Crystal, Case, Functional, Remark, Result
water-induced Ga–As bond scission in aqueous Ga(OH)2(H2O)-AsH2 (a molecular model of GaAs), "no extra explicit waters, [etchant] = 1 mol/L, by hydrolysis", ωB97M-V/SMD//B3LYP-D4, this method missed its lab check; includes the metal's uptake of water; the metal may hold too few waters, "Eel(TS2, Ga–As cleavage) − Eel(separated reactants) 4.2 kJ mol⁻¹"
"aqueous Ge(SiH3)3-OH + HF2⁻ reaction (Ge–O cleavage, SiGe cluster model)", "3 added explicit waters, c(etchant) = 1 mol/L, along the associative path", ωB97M-V/SMD//B3LYP-D4, "this method missed its lab check; no saddle was found, so a constrained structure stands in for it", "Eel(TS2, Ge–O cleavage) − Eel(separated reactants) -34.0 kJ mol⁻¹"
"aqueous SiH2(GeH3)-GeH3 + OH⁻ reaction (Si–Ge cleavage, SiGe cluster model)", "4 added explicit waters, c(etchant) = 1 mol/L, along the associative path", ωB97M-V/SMD//B3LYP-D4, "this method missed its lab check; no saddle was found, so a constrained structure stands in for it", "Eel(TS2, Si–Ge cleavage) − Eel(separated reactants) -26.3 kJ mol⁻¹"
the aqueous cleavage of the Si-Si bond of SiH3-SiH3 (a cluster model of silicon) by HF, "4 further explicit waters, etchant at 1 mol/L, associative path", ωB97M-V/SMD//B3LYP-D4, this method missed its lab check; a structure keeps a stray imaginary mode, Eel(TS2) − Eel(separated reactants) for Si-Si cleavage and H transfer 60.7 kJ mol⁻¹
oxidation of the Ga–As bond in the GaAs cluster model Ga(OH)2(H2O)-AsH2 by H2O2 in aqueous solution, "stepwise oxidation mechanism, 6 additional explicit waters, etchant concentration 1 mol/L", ωB97M-V/SMD//B3LYP-D4, "this method missed its lab check; probably too high, as this functional overestimates saddles with a long O-O bond; includes the metal's uptake of water; the metal may hold too few waters", "ZPE-uncorrected electronic energy of TS2 relative to separated reactants, As-O forming, Ga-As and O-O breaking plus H transfer 38.8 kJ mol⁻¹"
Si–N bond scission by aqueous HF/H3PO4 in the SiN_x model cluster Si(NHSiH3)2F-NHSiH3, "reactants plus 3 explicit H2O, preformed etchant complex conc. 1 M, associative mechanism", ωB97M-V/SMD//B3LYP-D4, this method missed its lab check, second-step (H transfer) transition-state electronic energy relative to the reactants at infinite separation -73.3 kJ mol⁻¹
"the aqueous oxidation of the Si-H bond of Si(OH)-H on an edge of a ten-atom cage cut from silicon and capped with H, as on a (100) face (a cluster model of silicon) by H2O2 with NH3", "3 further explicit waters, etchant at 1 mol/L, its parts already together, multistep oxidation", ωB97M-V/SMD//B3LYP-D4, "this method missed its lab check; probably too high, as this functional overestimates saddles with a long O-O bond", "ΔEel of the second saddle point vs. separated reactants, H-O forms, Si-H breaks, O-O breaks and H transfer 14.2 kJ mol⁻¹"